Calculated properties

At the RPBE ΔSCF on r²SCAN+rVV10 geometries level, a surface Ni atom (bonded to H and 4 Si, and to Si of the adsorbate; 0.2 Å above the adsorbate-free surface's top heavy atom) beside intact adsorbed SiH3(NiPr2) on clean NiSi(010) (Pnma setting, b the shortest axis) (coverage 0.89 per nm²) (remark: its lab check passed, but had no case like this; the thin slab distorts; the surface is metastable, as it has a lower form) shows a core-level Ni 2p3/2 binding-energy shift (relative to the substrate's own line) of 0.10 eV.